Computed values

Bi3SbSeTe5, neutral selenium antisite on the bismuth site (SeBi) (site 1 of 3) in a sheet, supercell size: 20 atoms; PBEsol+D3(BJ) (remark: doubtful); work function φ 4.99 eV
HfTaTe4 (P2/m), 2D slab, 4-layer slab; r2SCAN+rVV10; mean density of states in a window of roughly ±0.2 eV centred on EF 0.470 states/eV per atom
TiRe, (010)-oriented film, approximately 9 Å thick, {110} in cubic notation, with niobium replacing the outermost titanium; PBE; work function φ 4.78 eV
AgCuBr2 (P3m1); PBE; hole conductivity effective mass (directional harmonic mean) 0.531 m0; polycrystalline shear modulus in the Voigt-Reuss-Hill approximation 6.78 GPa; Hill Young's modulus EH 19.03 GPa; elastic stiffness coefficient c11 39.42 GPa; elastic stiffness coefficient c12 26.42 GPa
wurtzite Si0.5Ge0.5, neutral silicon antisite on the germanium site (SiGe), 48-atom simulation cell, Ge-rich chemical potentials; PBE; ΔEf -0.15 eV
Bi2Te2Se, neutral Bi-on-Te antisite in a sheet, 35-atom cell, from the pure elements; TPSS (remark: doubtful: it includes the strain energy of another functional's geometry); ΔEf 1.42 eV
ZrTi2N3 (P-3m1), Fe substituting for Ti, 1 in 8; PBE; lattice parameter along the a axis 3.102 Å; c lattice constant 7.536 Å; ⟨dNN⟩ (dopant site, 6-fold coordination) 2.204 Å; relative change in volume per atom 0.127 %
ordered Mg0.75Zn0.25O (C2/m), (010) slab, 6.0 Å slab; PBEsol; EA 3.31 eV
MgO, (0001)-oriented film, ≈11-Å-thick layer; HSE06@PBE; calculated band-gap energy 4.88 eV
SnSSe, arsenic substituting for selenium (AsSe) in a sheet, 8.33% As doping; HSE06; total spin moment ms of the cell 1 μB; largest atomic spin magnetic moment 0.184 μB
rock-salt TiN (Fm-3m); PBEsol; lattice parameter along the a axis 4.204 Å; density 5.531 g/cm^3; mean NN distance 2.102 Å; smallest interatomic separation 2.102 Å [experiment: a = 4.24 Å, density 5.39 g/cm³ (cubic, 298 K, from lattice constants)]
ScInN2 (P2/m); SevenNet-l3i5 (machine-learned potential); bulk modulus B0 178 GPa